First-principles data

Task: estimate the B2GP-PLYP-D3(BJ)//ωB97X-D3(BJ) result for the gas-phase DEA channel WCl5(NH2) + e⁻ → WCl5⁻ + NH2 (remark: not checked against measurements).
Answer: thermochemical threshold at 0 K -0.80 eV

Q: What does ωB97M-V//PBE0-D3(BJ) give for the gas-phase reaction AlMe2(OiPr) + HF → AlMeF(OiPr) + CH4?
A: The enthalpy of reaction at 298 K is -188.8 kJ mol⁻¹, the Gibbs free energy of reaction at 298 K and 1 bar is -184 kJ mol⁻¹, the Gibbs free energy of reaction at 500 K and 1 bar is -181 kJ mol⁻¹ and the Gibbs free energy of reaction at 700 K and 1 bar is -177 kJ mol⁻¹.

Task: estimate the r2SCAN+rVV10 result for a free-standing (100) slab of antipolar orthorhombic (Pbca) ZrO2 with 6 cation layers (indexed on a 10.1 × 5.3 × 5.1 Å cell, with 1 × (O added as a peroxide) on each face per 27 Å² cell) (remark: not checked against measurements).
Answer: mean bond length of surface oxygen with 2 cation neighbours 2.04 angstrom, mean Bader charge of 2-coordinate oxygen at the surface -1.25 e, mean bond length of surface oxygen with 3 cation neighbours 2.12 angstrom, mean Bader charge of 3-coordinate oxygen at the surface -1.33 e, mean bond length of surface oxygen with 4 cation neighbours 2.21 angstrom and mean Bader charge of 4-coordinate oxygen at the surface -1.35 e

Q: What does DFT (PBEsol) give for a single W adatom on Si-substituted Ru(0001) (Si in 1/4 of the top layer) (remark: not checked against measurements; the added element's arrangement is assumed)?
A: The E_a for hopping along the fast-diffusion direction is 0.674 eV and the E_a (exchange mechanism, adatom with surface atom) is 0.787 eV.

Task: estimate the DFT (r2SCAN) result for a Zn atom (bonded to 4 O; 3.92 Å from the defect) at an O vacancy holding one H (charge +1; as H on metal; the missing O was bonded to 3 In and 1 Zn; nearest metals In at 1.9 Å, In at 2.5 Å, Zn at 2.6 Å, In at 2.7 Å and In at 3.3 Å) in amorphous In-Ga-Zn oxide (In:Ga:Zn = 2:1:1) (remark: such values missed their lab check; a learned potential made the glass; includes a lasting rearrangement of the glass).
Answer: ⁶⁷Zn quadrupolar coupling constant C_Q 24.8 MHz and electric-field-gradient (EFG) asymmetry η 0.64

Q: What does DFT (PBEsol) give for Sc-substituted AlN in the zinc blende structure, with a Sc cation site fraction of 29.2% (stress-free, one quasi-random Al34Sc14N48 cell) (remark: not checked against measurements)?
A: The energy relative to the wurtzite phase is 100.0 meV per formula unit.

Q: What does CCSD(T)//PBE0-D3(BJ) give for the gas-phase reaction PEt3 → PEt2 + Et?
A: The bond dissociation enthalpy at 298 K is 296.1 kJ mol⁻¹.

Q: What does PBEsol at r2SCAN's lattice give for the B-B pair (BSi–BSi) in α-quartz silicon dioxide (space group P3_221, no. 154) (charge -1, C1 symmetry, local vibrational mode: the 3rd highest of 3, shared by the defect's B and B, in a phonon gap) (remark: its lab check passed, but had no case like this; may lie within the host's longitudinal optical band)?
A: The vibrational frequency in the harmonic approximation is 829 cm⁻¹.

Task: estimate the DFT (r2SCAN) result for an oxygen divacancy (VO–VO) in wurtzite zinc(II) oxide (charge +2) (remark: such values missed their lab check).
Answer: initial-state ΔE_B(O 1s) w.r.t. perfect crystal (one atom at r = 4.2 Å from defect center, higher-valued of 2 site types at this r) 0.73 eV

Q: What does DD-PBE0 on HSE06 geometries give for Al-site As (AsAl) in wurtzite aluminium nitride (space group P6_3mc, no. 186) (charge -1, spin 1/2, about Cs symmetry, nucleus: Al with 4 N at 1.88 to 1.90 Å, 5.07 Å from the atom with the most spin, mean of 2 alike) (remark: this charge is never the stable one; the isotropic part lacks core polarization)?
A: The ²⁷Al isotropic hyperfine coupling constant is 10.3 MHz and the b(²⁷Al) = (A_∥ − A_iso)/2 is 0.79 MHz.

Q: What does a collision-limit estimate on ωB97M(2)//PBE0-D3(BJ) give for the gas-phase reaction SiH3(OiPr) → SiH3 + OiPr (remark: not checked against measurements)?
A: The upper bound on log10(k∞/s⁻¹) at 200 °C is -33.4, the upper bound on log10(k∞/s⁻¹) at 300 °C is -24.3 and the upper bound on log10(k∞/s⁻¹) at 400 °C is -18.0.

Task: estimate the DFT (r2SCAN) result for an O atom (bonded to 3 In and 1 Zn; 2.91 Å from the defect) at an O vacancy (charge 0; the missing O was bonded to 3 In and 1 Zn; nearest metals In at 1.8 Å, Zn at 2.4 Å, In at 2.6 Å, In at 2.7 Å and In at 3.0 Å) in amorphous indium zinc oxide with an atomic In:Zn ratio of 5:1 (remark: such values missed their lab check; a learned potential made the glass; it may ionize in a larger cell).
Answer: C_Q (e²qQ/h) of ¹⁷O 1.30 MHz and electric-field-gradient (EFG) asymmetry η 0.53

Q: What does DFT (PBEsol) give for amorphous-phase Al8Mo3 (melt-quenched) (remark: a learned potential made the glass)?
A: The shortest Mo–Mo distance is 2.38 angstrom, the shortest Mo–Al distance is 2.45 angstrom and the shortest Al–Al distance is 2.45 angstrom.

Q: What does transition-state theory with Eckart tunneling on ωB97M-V//ωB97X-D3(BJ) give for the gas-phase reaction Ru(C2H5)Cp(CO) + Si(NH2)4 → RuH(NHSi(NH2)3)(C2H5)Cp(CO) (second reactant: a molecular model of an amino group; surface modeled: silicon nitride) (remark: not checked against measurements)?
A: The high-pressure-limit log₁₀(reaction efficiency per collision) at 100 °C is -18.3, the high-pressure-limit log₁₀(reaction efficiency per collision) at 200 °C is -15.8, the high-pressure-limit log₁₀(reaction efficiency per collision) at 300 °C is -14.1 and the high-pressure-limit log₁₀(reaction efficiency per collision) at 400 °C is -12.9.

Task: estimate the r2SCAN+rVV10 result for Br adsorbed on clean TiN(100), coverage 1.4 nm⁻² (0.71 nm² cell).
Answer: back bonds broken per computational cell 0.0

Q: What does LAK on r2SCAN geometries give for an O atom (bonded to 1 In and 2 Ga; 3.37 Å from the defect) at interstitial H (charge +1; as a hydroxyl; nearest metals Ga at 2.5 Å, Ga at 2.5 Å, Zn at 2.6 Å, In at 2.9 Å and In at 3.2 Å) in low-density amorphous InGaZnO4 (4.75 g/cm³) (remark: such values missed their lab check; a learned potential made the glass; the structure isn't a minimum in HSE06)?
A: The C_Q (e²qQ/h) of ¹⁷O is 4.72 MHz.

Task: estimate the rev-vdW-DF2 result for Al(Me-amd)(CH3) adsorbed on Rh(111) (Me-amd: N,N'-dimethylacetamidinate).
Answer: carbon–carbon bond length in the adsorbate 1.51 angstrom

Task: estimate the CCSD(T)//ωB97X-D3(BJ) result for the gas-phase dissociative electron attachment e⁻ + ZnEt(OEt) → ZnEt + OEt⁻ (remark: not checked against measurements).
Answer: thermochemical threshold at 0 K 2.21 eV

Task: estimate the transition-state theory with Eckart tunneling on PW6B95-D3(BJ)//ωB97X-D3(BJ) result for the gas-phase oxidative addition IrCp(CO) + H2O → IrHCp(OH)(CO) (remark: the same calculation in ωB97M-V missed its lab check on rates; needs a change of spin, so may be far slower; overstated, as the saddle lies below the reactants; may be far slower at low pressure; strong spin-orbit coupling is left out).
Answer: log10 k_HPL (singlet pathway, T = 100 °C, k in cm³/molecule/s) -11.1, log10 k_HPL (singlet pathway, T = 200 °C, k in cm³/molecule/s) -11.7, log10 k_HPL (singlet pathway, T = 300 °C, k in cm³/molecule/s) -12.1 and log10 k_HPL (singlet pathway, T = 400 °C, k in cm³/molecule/s) -12.3

Q: What does DFT (PBEsol) give for F on O's site in a stack of orthorhombic Hf0.5Zr0.5O2 between TiN(111) electrodes (1.1 Å from the electrode's outer plane at interface 1, at a site bonded to 3 Ti + 1 Zr, 6.3×10¹³ per cm²) (remark: one site in one model; includes another atom's leaving its site)?
A: The Bader electrons gained by the electrode from the defect is 1.10 and the charge state of the F atom by Bader charge partitioning is -0.82 e.

Task: estimate the r2SCAN+rVV10 result for the reaction SiHCl3(g) → SiCl3* + H* (dissociative adsorption; SiCl3 goes to the Ge atom and H to the Si atom) at the two atoms of one dimer (bare Si and bare Ge) on clean Si(001)-2×1 (2.36 nm² cell).
Answer: difference in zero-point energy between the transition state and the adsorbed state -0.01 eV, zero-point correction to E_TS, with the separated reactants as the zero of energy -0.02 eV, zero-point energy correction to the adsorption energy before reaction -0.01 eV and ΔZPE of reaction (separated reactants → product) 0.02 eV

Task: estimate the r2SCAN+rVV10 result for the polar Pca2₁ phase of Hf0.5Zr0.5O2 with 6.25 cat.% Ge ((001) film at +1% biaxial strain, one quasi-random Hf15Zr15Ge2O64 cell, uniform polarization reversal with oxygen crossing the cation planes, through Pbcm) (remark: this method missed its lab check; real films switch at far lower fields).
Answer: intrinsic switching field from the maximum slope of the energy path, forward 19.5 MV/cm and intrinsic coercive field for backward switching, from the steepest slope of the energy path 19.4 MV/cm

Task: estimate the r2SCAN+rVV10 result for tetragonal (P42/nmc) Hf0.5Zr0.5O2 with Ba on 3.12% of the cation sites and compensating vacancies on 1.56% of the O sites (clamped to the polar phase's (111) plane at +3% biaxial strain, in its own lowest orientation, one quasi-random Zr16Hf15BaO63 cell) (remark: not checked against measurements; the tetragonal cell is distorted, and is tetragonal only on average).
Answer: orientationally averaged ε_∞ 4.86

Task: estimate the DFT (r2SCAN) result for a-In-Zn-O (In:Zn = 1:3) containing an H_i defect (charge +1, as a hydroxyl whose O is bonded to Zn at 1.91 Å, In at 2.16 Å, In at 2.17 Å, with the next O 1.34 Å from H) (remark: a learned potential made the glass; this method's wavenumbers just missed their lab check).
Answer: O-H stretching mode frequency (harmonic) 1782 cm⁻¹, O–H distance 1.073 angstrom and H Bader charge 0.62 e

Task: estimate the rev-vdW-DF2 result for SiClF2* → SiClF* + F* on the Si/Ti-terminated C54-TiSi2(131) surface (lattice parameters a < b < c).
Answer: F-Si separation at the saddle point for the dissociating bond 2.17 angstrom, imaginary frequency of the transition state (magnitude, rigid slab) 169 cm⁻¹, total net Bader charge of the adsorbed species in the TS geometry -0.81 e and ZPE correction to E_a,fwd -0.02 eV

Q: What does r2SCAN ΔSCF on r2SCAN+rVV10 geometries give for a C atom (bonded to 3 H and In; one of 3 alike) of intact adsorbed InMe3 on adsorbate-free Cu (111) facet (coverage 1.14 per nm²) (remark: not checked against measurements; at best metastable, as a reacted form is lower)?
A: The C 1s binding energy shift with respect to C bound to 3 H and one In in gaseous trimethylindium after addition of the adsorbate-free substrate's work function is -1.92 eV, the initial-state part of the C 1s shift (relative to C bonded to 3 H and In in gaseous InMe3, after adding the adsorbate-free surface's work function) is 0.45 eV and the final-state (screening) part of the C 1s shift (relative to C bonded to 3 H and In in gaseous InMe3, after adding the adsorbate-free surface's work function) is -2.37 eV.

Q: What does ωB97M-V//ωB97X-D3(BJ) give for gaseous TiOF (name: fluorooxotitanium) (remark: not checked against measurements; a ground state's spin is unsure)?
A: The adiabatic electron affinity (EA_a) is 1.31 eV and the anion vertical detachment energy is 1.37 eV.

Q: What does r2SCAN-D4//PBE0-D3(BJ) give for the gas-phase reaction MoHCl3(thf)2 → MoCl2(thf)2 + HCl (thf: tetrahydrofuran) (remark: not checked against measurements)?
A: The enthalpy of reaction at 298 K is 128.1 kJ mol⁻¹.

Q: What does r2SCAN+rVV10//rev-vdW-DF2 give for CH2C* → CHC* + H* on Ni(111) (remark: not checked against measurements)?
A: The Δ_rE for separately adsorbed species is -0.11 eV.

Task: estimate the r2SCAN+rVV10 result for wz-ZnO with a cation-site Mg concentration of 50% ((0001) film at -1% biaxial strain, one quasi-random Zn24Mg24O48 cell, single domain) (remark: this method missed its lab check).
Answer: clamped-film piezoelectric coefficient d33,f along the film normal 6.58 pm/V

Task: estimate the r2SCAN + a Boltzmann size-effect model result for ε-Cu3Sn (space group Pmmn, no. 59) ((100) top surface, current in that plane and perpendicular to [001], single crystal with fully diffuse surfaces, with the a axis shorter than b) (remark: not checked against measurements; its bulk resistivity comes from a calculation that missed its lab check).
Answer: electrical resistivity as a 5 nm thin film at 295 K 12.8 micro-ohm cm, electrical resistivity as a 10 nm thin film at 295 K 9.85 micro-ohm cm and electrical resistivity as a 20 nm thin film at 295 K 8.14 micro-ohm cm

Task: estimate the r2SCAN+rVV10 result for an N dangling bond (backed by three Ga) near the interface of SiO2 on GaN(1-100) (0.7 Å into the GaN from interface 2, total charge 0, reaction: N• + H2 → N-H + H) (remark: one path at one site in one model; not checked against measurements).
Answer: forward energy barrier 0.18 eV, reverse barrier 0.53 eV and energy difference between final and initial states, E_f − E_i -0.35 eV